Simulation summary

At the HISS level, In₂Ga₃P₃TeSe₂ [Pmm2] (remark: doubtful) shows a computed Eg of 0.75 eV.
At the DFT-HSE06 level, Zn₆InSn [P6̄m2] shows a computed Eg of 0.00 eV.
At the evGW0@r2SCAN level, ScGaN₂ [R3̄m] shows a computed Eg of 2.77 eV.
According to TASK, Mg₂CdZn₂S₅ [I4̄m2] ((001) biaxial strain, ε = +3%) has a computed Eg of 3.83 eV.
According to HLE17, HfTiNbGe [P4mm] has a computed Eg of 0.00 eV.
When GaS (P63/mmc) is measured, the band gap is 2.4 eV (approximate). According to evGW0@r2SCAN, 2H-gallium monosulfide has a computed Eg of 2.92 eV.
According to DSH, Na₃TeF [Pm3̄m] has a computed Eg of 4.05 eV.
At the DFT (LDA) level, TiPdAl [P6̄2m] shows a computed Eg of 0.00 eV.
According to PBE0, Al₂Se₂Te [I4₁md] has a computed Eg of 4.00 eV.
According to DD-RSH-CAM, W₂S₃Te [Pm] has a computed Eg of 1.47 eV.
According to DFT-HSE06, strontium carbonate (SrCO₃) [R3m] (-2.25% biaxial strain in (112̄0), no Poisson relaxation) has a computed Eg of 6.35 eV.
At the DFT-HSE06 level, Lu₂TeH₄ [R3̄m] shows a computed Eg of 1.43 eV.
At the DFT-HSE06 level, BaBeSbH [P3m1] shows a computed Eg of 1.89 eV.
At the OFR2 level, platinum monoboride (PtB) [C2/m] shows a computed Eg of 0.00 eV.
Measurements on NiTi (P21/m) find a band gap of 0 eV (martensite, metallic, no gap). At the DFT-HSE06 level, NiTi martensite shows a computed Eg of 0.00 eV.
At the HISS level, ReWSe2Te2 [P3m1] shows a computed Eg of 0.00 eV.